Computed values

Ru2Si [Pnma], interstitial N next to a vacancy of Ru, vacancy on the 4c Ru site whose nearest neighbor is Si at 2.44 Å, in a hole beside the vacant site
functional: LAK + defect scattering theory
remark: not checked against measurements
orientationally averaged specific residual resistivity (dilute limit): 69.1 μΩ cm per at.%

Pd2Al3 intermetallic [P-3m1, trigonal], vacancy–N complex (V_Al–N_i), Al vacancy at Wyckoff 1a
functional: RPBE + defect scattering theory
remark: not checked against measurements; only metastable, as the same atoms are lower as a pair
orientationally averaged specific residual resistivity (dilute limit): 38.6 μΩ cm per at.%

Nb3Al intermetallic [Pm-3n, cubic], O at a vacancy of Nb near Nb on Al's site
functional: PBEsol + defect scattering theory
remark: not checked against measurements; the lattice has imaginary phonons in one or more functionals; may not be converged with the cell's size; may depend on the cell's size
Δρ0/c in the dilute limit: 57.5 μΩ cm per at.%

tungsten silicide (W5Si3) [I4/mcm, tetragonal], added W atom, on a Si site, having kicked out the Si atom
functional: RPBE + defect scattering theory
remark: not checked against measurements; less reliable, as a host atom has left its site; spin-orbit coupling would change it
orientationally averaged specific residual resistivity (dilute limit): 127 μΩ cm per at.%

Ni2Al3 intermetallic [P-3m1, trigonal], O at a vacancy of Ni near Ni on Al's site, one Al(2d) atom replaced
functional: PBEsol + defect scattering theory
remark: not checked against measurements; another form has nearly the same energy
orientationally averaged specific residual resistivity (dilute limit): 35.5 μΩ cm per at.%

Al3Sc intermetallic [Pm-3m, cubic], vacancy–F complex (V_Sc–F_i)
functional: LAK + defect scattering theory
remark: not checked against measurements
Δρ0/c in the dilute limit: 22.1 μΩ cm per at.%

cobalt silicide (CoSi2) [Fm-3m, cubic], added Cl atom, on a Co site, having kicked out the Co atom
functional: RPBE + defect scattering theory
remark: not checked against measurements; less reliable, as a host atom has left its site; probably only metastable against splitting into two defects
Δρ0/c in the dilute limit: 22.4 μΩ cm per at.%

titanium silicide (Ti5Si3) [P6_3/mcm, hexagonal], vacancy–N complex (V_Ti–N_i), vacancy on the 6g Ti site, in a hole beside the vacant site
functional: RPBE + defect scattering theory
remark: not checked against measurements; only the initial slope, as a whole at.% may add far less; probably only metastable against splitting into two defects
orientationally averaged specific residual resistivity (dilute limit): 87.3 μΩ cm per at.%

Rh [Fm-3m, cubic], vacancy–N complex (V_Rh–N_i)
functional: LAK + defect scattering theory
Δρ0/c in the dilute limit: 4.65 μΩ cm per at.%

palladium silicide (PdSi) [Pnma, orthorhombic], Cl at a vacancy of Si near Si on Pd's site
functional: LAK + defect scattering theory
remark: not checked against measurements; less reliable, as a host atom has left its site
orientationally averaged specific residual resistivity (dilute limit): 48.0 μΩ cm per at.%

Ni5Al3 [Cmmm], interstitial N next to a vacancy of Ni, vacancy on the 4e Ni site, with the a axis shorter than b
functional: r2SCAN + defect scattering theory
remark: not checked against measurements
orientationally averaged specific residual resistivity (dilute limit): 39.3 μΩ cm per at.%
Δρ0,a/c in the dilute limit: 28.4 μΩ cm per at.%
specific residual resistivity along the b axis (dilute limit): 60.6 μΩ cm per at.%
specific residual resistivity along the c axis (dilute limit): 28.8 μΩ cm per at.%

Al4Ca intermetallic [I4/mmm, tetragonal], defect formed when C substituted on the Al site rearranges, starting from the Al site at Wyckoff position 4d
functional: PBEsol + defect scattering theory
remark: not checked against measurements; a host atom left its site as it relaxed; may depend on the cell's size
orientationally averaged specific residual resistivity (dilute limit): 59.4 μΩ cm per at.%